compound; symmetry; measured; functional; remark; formation energy [eV per atom]
Co₆PtNi; P6̄m2; -; DFT (LDA); doubtful: it includes the strain energy of another functional's geometry; -0.02
ZnSnS2; P4mm; -; DFT-PBE; doubtful: it includes the strain energy of another functional's geometry; -0.29
Hf₄Mo₂BN; P3̄m1; -; DFT-PBE; -; -0.35
NaFeGeO₄; P2₁3; -; PBE+U; -; -1.96
InGa₂Al₃P₆; Cm; -; DFT-PBE; doubtful: it includes the strain energy of another functional's geometry; -0.48
NiCuSn₂; P3m1; -; MACE-MPA-0 (machine-learned potential); -; -0.14
LaYSc₂O₆; Fm3̄m; -; MACE-MPA-0 (machine-learned potential); -; -3.35
Al4SbN3; Cm; -; r²SCAN+D4; -; -0.84
Sn₃Ge₃P₈; R3; -; DFT-PBE; -; 0.19
rock-salt VC; Fm3̄m; formation enthalpy -105.1 kJ/mol (B1, 298 K); PET-OMAD-S (machine-learned potential); -; -0.54
InGaAs2; P4/mmm; -; SevenNet-0 (machine-learned potential); -; 0.10
Tm₅Ni₂Bi; I4/mcm; -; DFT-PBE; -; -0.47
TaIrV; Pnma; -; PET-OMat-S (machine-learned potential); -; -0.25
MnPtP; F4̄3m; -; DFT-PBE; -; -0.34
TiTaNb2Co4; Amm2; -; DFT-r2SCAN; doubtful: it includes the strain energy of another functional's geometry; -0.07
HfZrC₂; P4/nmm; -; SevenNet-l3i5 (machine-learned potential); -; -0.93
KClF4; I4/mcm; -; PBEsol+D3(BJ); doubtful: it includes the strain energy of another functional's geometry; -1.57
GeAl2; P-3m1; -; SCAN; doubtful: it includes the strain energy of another functional's geometry; 0.11
Y2ScBiO6; R3; -; DFT (LDA); doubtful: it includes the strain energy of another functional's geometry; -3.26
Mo3TaS8; P-6m2; -; PBEsol+D3(BJ)-ATM; -; -1.11
PtAs₂O₆; P3̄1m; -; WC; -; -0.83
CdHgSSe; P3m1; -; PET-OMat-S (machine-learned potential); -; -0.38
KCoF₄; Amm2; -; PBE+U; -; -2.52
PbSnPBi; R3m; -; DFT-PBE; -; 0.23